Simulation summary

At the ωB97X-D3(BJ) level, the transition state of the gas-phase abstraction Sc(Me-amd)Cp2 + CH3 → Sc(CH3NC(CH3)NCH2)Cp2 + CH4 (doublet path; Me-amd: N,N'-dimethylacetamidinate) shows a C-H distance (breaking bond) of 1.26 Å, a C-H Mayer bond order (breaking bond) of 0.62, a C-H distance (forming bond) of 1.49 Å and a C-H Mayer bond order (forming bond) of 0.42.

According to ωB97X-D3(BJ), the product complex of the gas-phase abstraction Cu(iPr-amd) + O → Cu(CH3CH(CH2)NC(CH3)NCH(CH3)CH3) + OH (triplet; iPr-amd: N,N'-diisopropylacetamidinate) has a C-H distance (bond that the reaction breaks) of 5.58 Å, a C-H Mayer bond order (bond that the reaction breaks) of 0.00, a O-H distance (bond that the reaction forms) of 0.96 Å and a O-H Mayer bond order (bond that the reaction forms) of 0.95.

At the ωB97X-D3(BJ) level, an intermediate of the gas-phase oxidative addition Ir(C2H4)Cp + CH4 → IrH(C2H4)(CH3)Cp (singlet state, after bond formation but before bond cleavage) shows a C-H distance (bond that the reaction breaks) of 1.16 Å, a C-H Mayer bond order (bond that the reaction breaks) of 0.79, a Ir-C distance (bond that the reaction forms) of 2.48 Å, a Ir-C Mayer bond order (bond that the reaction forms) of 0.25, a Ir-H distance (bond that the reaction forms) of 1.83 Å and a Ir-H Mayer bond order (bond that the reaction forms) of 0.23.

At the ωB97X-D3(BJ) level, the complex between the products Zn(CH₃CH)(C₂H₅) and OH of the gas-phase Zn(C₂H₅)₂ + O abstraction reaction (on the triplet surface) shows a C-H distance (bond that the reaction breaks) of 4.14 Å, a C-H Mayer bond order (bond that the reaction breaks) of 0.00, a O-H distance (bond that the reaction forms) of 0.96 Å and a O-H Mayer bond order (bond that the reaction forms) of 0.96.

According to ωB97X-D3(BJ), the gas-phase abstraction by Cl from the nickel complex Ni(tmeda)Cl₂, yielding Ni(CH₃N(CH₂)CH₂CH₂N(CH₃)CH₃)Cl₂ and HCl (tmeda: tetramethylethylenediamine) has a C-H distance (reacting bond in the first reactant) of 1.10 Å, a C-H Mayer bond order (reacting bond in the first reactant) of 0.94, a Hirshfeld charge on the Ni in the first reactant of 0.28 e and a Hirshfeld charge on the C at the reaction site in the first reactant of -0.06 e.